Simulation summary

## rock-salt SnAs
r²SCAN results
mass per unit volume: 6.76 g/cm^3
E_hull (compound itself excluded from the hull): 26 meV/atom
E_coh: 3.09 eV per atom
total DOS at the Fermi energy: 0.31 per eV per atom

## K2AgNbS4 in Fddd
r²SCAN results
mass per unit volume: 3.02 g/cm^3
E_hull (compound itself excluded from the hull): -2 meV/atom
E_coh: 4.02 eV per atom